DFT results

Hg4AsI5 (Cmce) was studied in r2SCAN+rVV10, where its net magnetic moment μ equals 0.0 μ_B/atom.

Within r2SCAN+rVV10, high-temperature InLi3Br6 is found to have an enthalpy of formation of -1.4 eV per atom.